First-principles data

Crystal  Symmetry  Theory  Volume [Å³/atom]
NiPt$_6$Ge  Fmmm  r2SCAN meta-GGA  14.7
Pd$_5$CuSn$_2$  Pbam  r2SCAN meta-GGA  15.7
Zr5AlSb2  I4/mcm  r2SCAN meta-GGA  21.6
C$_{11}$H$_{16}$Cu$_3$N$_6$OS$_3$  P$\bar{1}$  r2SCAN+rVV10  11.0
Ca$_2$SnBi  P4/mmm  r2SCAN+rVV10  28.9
TaV2Ga  P4/mmm  r2SCAN meta-GGA  15.2
NpTiI$_6$  P$\bar{3}$1m  r2SCAN+U+rVV10  41.6
CsCl$_3$  Pnma  r2SCAN+rVV10  32.6
CaCuScTe3  C2/m  r2SCAN+rVV10  26.8
ThFe$_4$As$_{12}$  Im$\bar{3}$  r2SCAN meta-GGA  16.7
Ba5PtSe4  I4/mmm  r2SCAN+rVV10  35.3
FeNi2Pd5  Pbam  r2SCAN meta-GGA  13.7